DFT results

Compound; Symmetry; Case; Theory; Remark; net magnetic moment μ [Bohr magnetons per atom]; measured
MnAsS4; C2/m; -; HSEsol; -; 0.38; -
Al5Rh6Mn(010) surface; Cmmm; 18.9 Å thick layer; DFT (LDA); -; 0.36; -
Hf3TiCr2Ir2; I4mm; -; DFT-PBEsol; -; 0.17; -
FeBiO4; Cmmm; -; DFT-HSE06; -; 0.83; -
Ti2NbHfO8; Cmmm; -; DFT-HSE06; -; 0.08; -
Sn2Gd(010) surface; Cmcm; 8.1 Å thick layer; DFT-r2SCAN; -; 2.40; -
UNCl(100) surface; P4/nmm; 11.4 Å thick layer; DFT-PBEsol; -; 0.67; -
Co; P6/mmm; -; DFT-r2SCAN; -; 1.75; Co (phase not stated): saturation moment per atom = 1.71 μB (ground state)
UOSe(100) surface; P4/nmm; 7.6 Å thick layer; MS0; -; 0.67; -
In2La6N; -; (111) surface slab, ~12 Å thick, indexed on the ordered crystal's axes, outermost In replaced by Fe; DFT-r2SCAN; -; 0.17; -
PtCoIr2(11-20) surface; R3m; 8.1 Å thick layer; DFT-r2SCAN; -; 0.63; -
NiPdF6(10-10) surface; R-3; 7.1 Å thick layer; DFT-HSE06; -; 0.15; -
CaMnIrGe2; I-4m2; (100) surface, 8.0 Å film; DFT-PBEsol; -; 0.60; -
NiCo2Mo3Si3(11-20) surface; P3m1; 3.8 Å thick layer; DFT-r2SCAN; -; 0.18; -
V4SbSe8(001) surface; F-43m; 5.1 Å thick layer; DFT-HSE06; -; 0.59; -
ZrCuF6(001) surface; C2/m; 4.1 Å thick layer; DFT-HSE06; doubtful; 0.12; -